formula; space group; case; theory; remark; result
B11 TiAg; P4/nmm; +3.6% shear strain between [100] and [001]; EAM (force field); -; "energy difference ΔE with respect to the unstrained lattice 3.460 meV per atom; shear stress 1.723 GPa"
LiSnAs; R-3m, no. 166; -3% biaxial strain in the (10-10) plane, other dimensions held; SOGGA; -; "energy difference ΔE with respect to the unstrained lattice 14.51 meV per atom; average in-plane stress (tensile positive) -3.772 GPa"
WMnFeAl; F-43m, no. 216; +2% biaxial strain in the (001) plane, other dimensions held; SevenNet-0 (machine-learned potential); -; "energy difference ΔE with respect to the unstrained lattice 15.43 meV per atom; average in-plane stress (tensile positive) 9.298 GPa"
chalcopyrite ZnSnN2; I-42d, no. 122; +0.5% biaxial strain in the (001) plane; DFT-r2SCAN; -; "energy difference ΔE with respect to the unstrained lattice 0.354 meV per atom; average in-plane stress (tensile positive) 0.837 GPa"
ZrPtSn; F-43m; +1.5% uniaxial strain along [001]; DFT-PBEsol; -; "energy difference ΔE with respect to the unstrained lattice 2.141 meV per atom; uniaxial stress (+ tensile, − compressive) 2.292 GPa"
SrGa4O7; C2/c; +1.6% uniaxial strain along [001]; MACE-MPA-0+D3(BJ) (machine-learned potential); -; "energy difference ΔE with respect to the unstrained lattice 1.422 meV per atom; uniaxial stress (+ tensile, − compressive) 1.961 GPa"
RbAg3Te2; P-3m1; +0.8% biaxial strain in the (0001) plane; DFT-PBEsol; -; "energy difference ΔE with respect to the unstrained lattice 0.339 meV per atom; average in-plane stress (tensile positive) 0.188 GPa"
CsCl-type MnPd; -; +2.4% biaxial strain in the (001) plane, other dimensions held; DFT-HSE06; "not the ground state; doubtful"; energy difference ΔE with respect to the unstrained lattice 8.696 meV per atom
Li2H4O2BrI; Pmm2, no. 25; -1% uniaxial strain along [001]; DFT-PBEsol; -; "energy difference ΔE with respect to the unstrained lattice 0.187 meV per atom; uniaxial stress (+ tensile, − compressive) -0.349 GPa"
L12 TiRh3; -; +3% uniaxial strain along [001], other dimensions held; PET-OMAD-S (machine-learned potential); -; "energy difference ΔE with respect to the unstrained lattice 13.15 meV per atom; uniaxial stress (+ tensile, − compressive) 9.888 GPa"
Mg2ZnCdSe4; Cm; +2% biaxial strain in the (010) plane; PET-OMAD-S+D3(BJ) (machine-learned potential); -; "energy difference ΔE with respect to the unstrained lattice 5.214 meV per atom; average in-plane stress (tensile positive) 1.685 GPa"
B4PAsSb2; R3m, no. 160; -0.5% uniaxial strain along [11-20]; DFT (LDA); -; "energy difference ΔE with respect to the unstrained lattice 0.316 meV per atom; uniaxial stress (+ tensile, − compressive) -1.310 GPa"